First-principles data

When a sheet of WS2 (+2% biaxial strain in its plane) is calculated with Stillinger-Weber (force field), the energy relative to the unstrained cell is 10.54 meV/atom and the mean in-plane stress, positive in tension is 2.852 N/m.
We ran CHGNet 0.3.0 (machine-learned potential) on WCo3PtNi3 (space group P-4m2) (+1% uniaxial strain along [110]) and found that its energy relative to the unstrained cell is 0.491 meV/atom and its uniaxial stress, positive in tension is 1.425 GPa.